HSE06 hybrid DFT gives HfTiOS in P6₃mc a lowest ω_opt(Γ) (< 0 if imaginary) of 73.14 1/cm.
r2SCAN meta-GGA gives Zr₂BiSb in R3m (uniaxially strained by -1.5% along [0001]) a unit-cell parameter a of 4.114 angstrom, a unit-cell parameter c of 21.08 angstrom, a mass density of 8.275 g/cm^3, a nearest-neighbor distance averaged over all atoms of 2.905 angstrom, a shortest bond length from Zr to its first coordination sphere of 2.854 angstrom and a largest Zr–ligand distance in the first coordination shell of 3.060 angstrom.
DFT-LDA predicts that YAgSi in P63mc has a DOS near E_F (about ±0.2 eV) of 0.181 states/eV per atom.
GGA-PBEsol predicts that RuSn in Pm-3m has an atomic volume of 16.3 Å3/atom.
SCAN+rVV10 gives CuAgN₂C₂O₂ in C2/m (remark: doubtful: the cell and its end members may not have kept one structure) an energy of mixing ΔE_mix (reference states: AgNCO and CuNCO, both in space group Cmcm) of -6.414 meV per atom.
Tersoff (force field) gives Si3C in Imm2 (-1.5% biaxial strain in the (001) plane) an atomic volume of 14.2 Å3/atom.
GGA-PBEsol gives MoCu3 in P4/mmm an electron-phonon resistivity at 300 K of 8.8 uOhm cm.
r2SCAN meta-GGA gives CdHg₂Zn₃Se₆ in P3m1 a mass density of 6.325 g/cm^3, a nearest-neighbor distance averaged over all atoms of 2.529 angstrom, a unit-cell parameter a of 4.162 angstrom, a unit-cell parameter c of 20.71 angstrom and a mean distance between the selenium site and the 4 closest atoms of 2.566 angstrom.
GGA-PBEsol gives TiMnCoSn in F4̄3m (remark: without LO-TO splitting) a top zone-centre optical mode of 267 1/cm.
r2SCAN+D3(BJ) predicts that Ca4AsSe2Cl in I4/mmm has a mean clamped-ion dielectric constant of 5.412 and a direction-averaged n(0) of 2.326.
HSE06 hybrid DFT predicts that NaLiBe2Sb2 in P-3m1 has a calculated smallest direct gap of 2.148 eV.
r2SCAN meta-GGA predicts that YScAlN3 in P3m1 (+1.6% uniaxial strain along [1-100]) has a unit-cell parameter a of 3.227 angstrom, a unit-cell parameter c of 7.746 angstrom, a mass density of 4.878 g/cm^3, a nearest-neighbor distance averaged over all atoms of 2.210 angstrom, a shortest bond length from Al to its first coordination sphere of 2.133 angstrom and a largest Al–ligand distance in the first coordination shell of 2.231 angstrom.
HSE06 hybrid DFT predicts that MgScRh in I4mm (remark: without LO-TO splitting) has a top zone-centre optical mode of 324 1/cm.
r2SCAN+D3(BJ) gives HfSe₂ in R3̄m an atomic volume of 25.7 Å3/atom.
TASK gives Li₂GaVO₄ in I4̄ a max. atomic spin moment m_s of 1.952 μ_B.
r2SCAN+D3(BJ)-ATM predicts that AgHgPSe₄ in Pc (remark: doubtful: it includes the strain energy of another functional's geometry) has a ΔE_f of -0.19 eV per atom.
PET-OMat-S (machine-learned potential) predicts that MgYNi₄ in F4̄3m (remark: without LO-TO splitting) has a top zone-centre optical mode of 300 1/cm.
PBE0-1/3 gives CsRb₃Tl₂Ag₂Te₄ in Pm (fixed CsRb₃Tl₂In₂Te₄ cell) a calculated smallest direct gap of 2.981 eV.
rVV10 gives WVTe4 in R3m a ΔE_f of -0.10 eV per atom.
SCAN+rVV10 predicts that Ga₂SnI₆ in R3 has an atomic volume of 40.0 Å3/atom.
r2SCAN meta-GGA predicts that ordered Mg₀.₅Zn₀.₅O in P3m1 has an E − E(P4/mmm) of 5.14 meV per atom.
PET-OMAD-S+D3(BJ) (machine-learned potential) gives Ba₄Se₂BrCl₃ in Cm a lowest ω_opt(Γ) (< 0 if imaginary) of 45.25 1/cm.
MACE-MPA-0+D3(BJ) (machine-learned potential) gives monoclinic fergusonite LuNbO₄ (+2.4% uniaxial deformation along [100], cell otherwise fixed) a strain energy E_s of 5.639 meV per atom and a uniaxial stress σ (positive in tension) of 6.011 GPa.
HSE03 predicts that Al₆P₅As in P3m1 has a calculated bandgap energy of 1.80 eV.